r2SCAN on HSE06 geometries predicts that a Mo_i center in c-silicon (charge +1, spin 1/2, about C3v symmetry, nucleus: Si with 4 Si at 2.35 to 2.46 Å and 1 Mo at 2.72 Å, 2.72 Å from the atom with the most spin, mean of 3 alike) (remark: sensitive to the k-mesh; the isotropic part lacks core polarization) has an isotropic ²⁹Si hyperfine coupling a of -13.6 MHz and an axial ²⁹Si hyperfine coupling b (A∥ = a + 2b) of -8.44 MHz.